DFT results

Crystal & Space group & Case & Theory & Remark & Result \\
\hline
alpha-quartz silica & - & (N_O + Na_i) complex, charge -1, spin 1/2, about C1 symmetry, nucleus: O with 2 Si at 1.60 to 1.66 Å, 1.66 Å from the atom with the most spin & DD-PBE0 on HSE06 geometries & this charge is never the stable one & ¹⁷O isotropic hyperfine coupling constant -29.6 MHz; ¹⁷O dipolar hyperfine coupling T (A∥ = a_iso + 2T) -4.23 MHz; ¹⁷O quadrupole coupling constant -5.51 MHz; atomic spin population (Voronoi partitioning) 0.031 electrons \\
rutile tin dioxide & - & point defect Co_Sn, charge -1, spin 2, about D2h symmetry, nucleus: O with 1 Co at 2.01 Å and 2 Sn at 2.05 Å, 2.01 Å from the atom with the most spin, mean of 2 alike & PBEsol on HSE06 geometries & - & ¹⁷O isotropic hyperfine coupling constant -19.6 MHz; ¹⁷O dipolar hyperfine coupling T (A∥ = a_iso + 2T) -2.32 MHz; ¹⁷O quadrupole coupling constant 5.84 MHz; atomic spin population (Voronoi partitioning) 0.143 electrons \\
hexagonal lanthanum oxide & P-3m1 & point defect Mn_La, charge 0, spin 2, about C1 symmetry, nucleus: O with 3 La at 2.28 to 2.34 Å, 3.15 Å from the atom with the most spin & r2SCAN on HSE06 geometries & in a test radical the isotropic part was over 25% off the all-electron value & ¹⁷O isotropic hyperfine coupling constant -2.08 MHz; ¹⁷O dipolar hyperfine coupling T (A∥ = a_iso + 2T) -0.86 MHz \\
monoclinic zirconia & - & point defect Os_Zr, charge 0, spin 1, about C1 symmetry, nucleus: O with 3 Zr at 2.07 to 2.15 Å, 2.81 Å from the atom with the most spin & DD-PBE0 on HSE06 geometries & - & ¹⁷O isotropic hyperfine coupling constant -7.51 MHz; ¹⁷O dipolar hyperfine coupling T (A∥ = a_iso + 2T) -2.19 MHz; ¹⁷O quadrupole coupling constant 1.71 MHz; atomic spin population (Voronoi partitioning) 0.029 electrons \\
alpha-alumina & R-3c & (Si_Al + Si_Al) complex, charge -1, spin 1/2, about C3 symmetry, nucleus: O with 4 Al at 1.85 to 1.98 Å, 4.11 Å from the atom with the most spin, mean of 3 alike & HSE & this charge is never the stable one & ¹⁷O isotropic hyperfine coupling constant -3.40 MHz; ¹⁷O dipolar hyperfine coupling T (A∥ = a_iso + 2T) -0.41 MHz; ¹⁷O quadrupole coupling constant 2.25 MHz; η_EFG 0.75; atomic spin population (Voronoi partitioning) 0.002 electrons; p-orbital spin population in the atom's PAW sphere 0.001 electrons \\
monoclinic hafnium oxide & - & (S_O + Si_Hf) complex, charge -1, spin 1/2, on the O site with 4 Hf at a mean 2.20 Å, about C1 symmetry, nucleus: O with 3 Hf at 2.04 to 2.18 Å, 4.84 Å from the atom with the most spin & r2SCAN on HSE06 geometries & this charge is never the stable one; in a test radical the isotropic part was over 25% off the all-electron value & ¹⁷O isotropic hyperfine coupling constant -11.1 MHz; ¹⁷O dipolar hyperfine coupling T (A∥ = a_iso + 2T) -2.69 MHz \\
HfSiO4 & I41/amd & Ti on Hf's site, charge -1, spin 1/2, about D2d symmetry, nucleus: O with 1 Si at 1.62 Å and 2 Hf at 2.12 to 2.25 Å, 4.05 Å from the atom with the most spin, mean of 8 alike & PBEsol on HSE06 geometries & - & ¹⁷O isotropic hyperfine coupling constant -0.44 MHz; ¹⁷O dipolar hyperfine coupling T (A∥ = a_iso + 2T) -0.21 MHz; atomic spin population (Voronoi partitioning) 0.001 electrons \\
rutile GeO2 & P42/mnm & Cu on Ge's site, charge 0, spin 3/2, about Cs symmetry, nucleus: O with 2 Ge at 1.97 to 2.02 Å and 1 Cu at 1.98 Å, 1.98 Å from the atom with the most spin & DD-PBE0 on HSE06 geometries & - & ¹⁷O isotropic hyperfine coupling constant -33.1 MHz; ¹⁷O dipolar hyperfine coupling T (A∥ = a_iso + 2T) -39.2 MHz; ¹⁷O quadrupole coupling constant -11.2 MHz; atomic spin population (Voronoi partitioning) 0.918 electrons \\
ordered Hf0.5Zr0.5O2 & Pc & point defect Co_Hf, polar orthorhombic phase, Hf and Zr in alternate (001) planes, charge -1, spin 2, about C1 symmetry, nucleus: O with 1 Hf at 2.10 Å, 2 Zr at 2.11 to 2.23 Å and 1 Co at 2.22 Å, 2.22 Å from the atom with the most spin & DD-PBE0 on HSE06 geometries & - & ¹⁷O isotropic hyperfine coupling constant -9.17 MHz; ¹⁷O dipolar hyperfine coupling T (A∥ = a_iso + 2T) -3.66 MHz; ¹⁷O quadrupole coupling constant -1.05 MHz; atomic spin population (Voronoi partitioning) 0.079 electrons \\
disilicon dinitride oxide & Cmc21 & point defect Mn_Si, charge +1, spin 1, about C1 symmetry, nucleus: O with 1 Si at 1.66 Å and 1 Mn at 1.68 Å, 1.68 Å from the atom with the most spin & PBEsol on HSE06 geometries & - & ¹⁷O isotropic hyperfine coupling constant -1.95 MHz; ¹⁷O dipolar hyperfine coupling T (A∥ = a_iso + 2T) 2.78 MHz; ¹⁷O quadrupole coupling constant -4.11 MHz; atomic spin population (Voronoi partitioning) 0.038 electrons \\
beta-Ga2O3 & C2/m & Ag on Ga's site, charge +1, spin 1/2, on the Ga site with 6 O at a mean 2.00 Å, about C1 symmetry, nucleus: O with 3 Ga at 1.87 to 2.04 Å and 1 Ag at 2.22 Å, 4.36 Å from the atom with the most spin & HSE & - & ¹⁷O isotropic hyperfine coupling constant -50.1 MHz; ¹⁷O dipolar hyperfine coupling T (A∥ = a_iso + 2T) -28.9 MHz; ¹⁷O quadrupole coupling constant -1.91 MHz; η_EFG 0.58; atomic spin population (Voronoi partitioning) 0.170 electrons; s-orbital spin population in the atom's PAW sphere 0.007 electrons \\
wurtzite AlN & P63mc & O on N's site next to Zn on Al's site, charge +1, spin 1/2, about Cs symmetry, nucleus: O with 3 Al at 1.88 to 1.91 Å and 1 Zn at 2.15 Å, part of the defect, 3.34 Å from the atom with the most spin & HSE & - & ¹⁷O isotropic hyperfine coupling constant 2.89 MHz; ¹⁷O dipolar hyperfine coupling T (A∥ = a_iso + 2T) -0.69 MHz; ¹⁷O quadrupole coupling constant 0.80 MHz; η_EFG 0.04; atomic spin population (Voronoi partitioning) 0.000 electrons; p-orbital spin population in the atom's PAW sphere 0.001 electrons \\
rutile titanium dioxide & - & (Ga_Ti + V_O) complex, charge +2, spin 1/2, about C1 symmetry, nucleus: O with 2 Ti at 1.91 to 2.00 Å and 1 Ga at 1.96 Å, 2.67 Å from the atom with the most spin & PBEsol on HSE06 geometries & - & ¹⁷O isotropic hyperfine coupling constant -1.10 MHz; ¹⁷O dipolar hyperfine coupling T (A∥ = a_iso + 2T) -5.50 MHz; ¹⁷O quadrupole coupling constant -2.80 MHz; atomic spin population (Voronoi partitioning) 0.033 electrons \\
zinc-blende gallium arsenide & - & (As_Ga + O_As) complex, charge 0, spin 1/2, about C3v symmetry, nucleus: O with 3 Ga at 1.98 Å, part of the defect, 3.11 Å from the atom with the most spin & PBEsol on HSE06 geometries & this charge is never the stable one; the cell is far too small for this state & ¹⁷O isotropic hyperfine coupling constant -141 MHz; ¹⁷O dipolar hyperfine coupling T (A∥ = a_iso + 2T) -1.40 MHz; ¹⁷O quadrupole coupling constant 7.45 MHz; atomic spin population (Voronoi partitioning) 0.039 electrons \\
IGZO & P2/m & point defect W_In, Ga and Zn ordered in rows, charge +1, spin 1, on the In site with 6 O at a mean 2.19 Å, about C2h symmetry, nucleus: O with 1 Ga at 1.95 Å and 3 In at 2.20 to 2.24 Å, 3.99 Å from the atom with the most spin, mean of 2 alike & r2SCAN on HSE06 geometries & sensitive to the k-mesh; in a test radical the isotropic part was over 25% off the all-electron value & ¹⁷O isotropic hyperfine coupling constant -5.57 MHz; ¹⁷O dipolar hyperfine coupling T (A∥ = a_iso + 2T) 0.46 MHz \\
MgO & Fm-3m & Sc on Mg's site next to a vacancy of Mg, charge +1, spin 1, about C2v symmetry, nucleus: O with 5 Mg at 2.12 to 2.23 Å, with the most spin, mean of 2 alike & HSE & HSE06, which gave the structure, may spread the hole too far & ¹⁷O isotropic hyperfine coupling constant -22.9 MHz; ¹⁷O dipolar hyperfine coupling T (A∥ = a_iso + 2T) -56.2 MHz; ¹⁷O quadrupole coupling constant -14.1 MHz; η_EFG 0.02; atomic spin population (Voronoi partitioning) 0.760 electrons; s-orbital spin population in the atom's PAW sphere 0.011 electrons \\
c-silicon & - & (Te_Si + O_i) complex, charge +1, spin 1/2, about Cs symmetry, nucleus: O with 2 Si at 1.60 to 1.63 Å, part of the defect, 4.02 Å from the atom with the most spin & HSE & probably depends on the cell's size & ¹⁷O isotropic hyperfine coupling constant -0.03 MHz; ¹⁷O dipolar hyperfine coupling T (A∥ = a_iso + 2T) -0.57 MHz; ¹⁷O quadrupole coupling constant -5.28 MHz; η_EFG 0.22; atomic spin population (Voronoi partitioning) 0.004 electrons; p-orbital spin population in the atom's PAW sphere 0.002 electrons \\
wurtzite ZnO & P63mc & Tc on Zn's site, charge +3, spin 1, about C3v symmetry, nucleus: O with 3 Zn at 1.97 Å and 1 Tc at 2.11 Å, 2.11 Å from the atom with the most spin & DD-PBE0 on HSE06 geometries & - & ¹⁷O isotropic hyperfine coupling constant 3.00 MHz; ¹⁷O dipolar hyperfine coupling T (A∥ = a_iso + 2T) 1.18 MHz; ¹⁷O quadrupole coupling constant -1.02 MHz; atomic spin population (Voronoi partitioning) 0.018 electrons \\